Computed values

Compound	Case	Theory	Remark	Result
gaseous SnF2Cl⁻	singlet, anion of: chlorodifluorotin	ωB97X-D3(BJ)	-	zero-point energy 0.109 eV
HF adsorbed on the hydroxylated (-111) surface of monoclinic HfO$_{2}$ carrying 2.3 terminal OH, 2.3 bridging OH and 2.3 H$_{2}$O per nm²	molecularly adsorbed at 0.76 per nm²	r2SCAN+rVV10	at best metastable, as a reacted form is lower in r2SCAN+rVV10	deformation energy of the surface 0.18 eV; deformation energy of the adsorbate 0.15 eV; interaction energy of the deformed adsorbate and surface -1.14 eV; nonlocal dispersion term of the adsorption energy -0.08 eV; zero-point energy change on adsorption 0.07 eV; highest harmonic wavenumber of the adsorbate 2595 cm-1